With r2SCAN, we obtain for PtIrRh4Ni2 (space group No. 123) a μ0M of 0.43 T and a spin polarisation at the Fermi level of -14 %.
Calculations on Al2Pt3Ti (space group No. 47) with r2SCAN yield a N(EF) with SOC of 0.41 per eV per atom and a binding energy per atom relative to free atoms (SOC included) of 5.54 eV/atom.